Simulation summary

According to SevenNet-l3i5 (machine-learned potential), a neutral P vacancy defect (Vac_P) in ordered In0.5Al0.5P0.5As0.5 [I2_12_12_1] (32-atom cell, from the pure elements) has a formation energy of 2.85 eV.
At the r2SCAN level, a neutral Ni vacancy defect (Vac_Ni) (site 8 of 8) in Ni31Si12 (nickel silicide) [P321] (43-atom cell, Si-rich) shows a formation energy of 0.30 eV.